{"formula": "amorphous Si3N4 with 4.3 NH2 and 4.3 NH per nm²", "case": "reaction [C6H5O]* + HfCl4 → Cl* + [C6H5O]HfCl3 at a full inhibitor layer of phenol (bound by phenol → C6H5O* + H*; 1.7 per nm²), less one molecule per cell,, 1.16 nm² cell", "xc": "r2SCAN+rVV10", "remark": "an unconfirmed saddle; one patch of a glass that a learned potential made; the slab has a lower form", "QTAIM charge of the reacting Si atom at the transition state [e]": 3.12, "QTAIM charge of the reacting O atom at the transition state [e]": -1.28, "QTAIM charge of the reacting Hf atom at the transition state [e]": 2.55, "QTAIM charge of the reacting Cl atom at the transition state [e]": -0.73}
{"formula": "model Ru native oxide: disordered RuO2 overlayer on Ru(0001), 3.8 OH per nm²", "case": "reaction C3H9Si* + H2O → C3H10OSi + H* at a full inhibitor layer of (dimethylamino)trimethylsilane (bound by SiMe3(NMe2) + H* → SiC3H9* + C2H7N; 2.5 per nm²), in-plane cell area 1.57 nm²", "xc": "r2SCAN+rVV10", "remark": "one patch of a glass that a learned potential made", "QTAIM charge of the reacting Si atom at the transition state [e]": 3.00, "QTAIM charge of the reacting H atom at the transition state [e]": 0.63}
{"formula": "SiOCH model surface of methylated a-SiO2 (2.8 Si-CH3/nm², 1.4 OH/nm²)", "case": "reaction C7H5O2* + H* → PhCOOH at a full inhibitor layer of benzoic acid (bound by PhCOOH + OH* → C7H5O2* + H2O; 0.7 per nm²), in-plane cell area 1.45 nm²", "xc": "r2SCAN+rVV10", "remark": "one patch of a glass that a learned potential made; the saddle may be that of another motion; the slab may have a lower form", "QTAIM charge of the reacting Si atom at the transition state [e]": 3.33, "QTAIM charge of the reacting H atom at the transition state [e]": 0.62}
{"formula": "W (110), bare", "case": "reaction Si(OH)(OtBu)3 → Si(OtBu)3* + OH* (Si(OH)(OtBu)3 = tris(tert-butoxy)(hydroxy)silane) at a full inhibitor layer of (dimethylamino)trimethylsilane (bound by SiMe3(NMe2) → SiC5H14N* + ½ H2; 2.0 per nm²), less one molecule per cell,, in-plane cell area 1.48 nm²", "xc": "r2SCAN+rVV10", "QTAIM charge of the reacting Si atom at the transition state [e]": 2.41, "QTAIM charge of the reacting O atom at the transition state [e]": -1.28}